Calculated properties

According to WC, the Ba2Te3 (110) surface (space group I4_1md) (4.7-Å-thick slab) has a CBM depth below vacuum of 2.88 eV.

According to GGA-PBE, a neutral S-on-Se antisite in a sheet of Ga2SeS (36-atom cell) (remark: doubtful) has a CBM depth below vacuum of 3.93 eV.

According to HSE06@PBE, the Ga3P2As (100) surface (space group I-4m2) (5.8-Å-thick slab) has a CBM depth below vacuum of 4.73 eV.

At the r2SCAN meta-GGA level, the ordered Ge0.75Si0.25 (11-20) surface (space group P3m1) (H-passivated thin film, t = 10.0 Å) shows a CBM depth below vacuum of 3.35 eV.